Calculated properties

Task: estimate the HSE06 + spin-orbit coupling result for monoclinic Cu$_2$GeS$_3$.
Answer: undoped carriers of each sign (600 K) 2.9e+14 per cm³ and undoped carriers of each sign (900 K) 3.8e+16 per cm³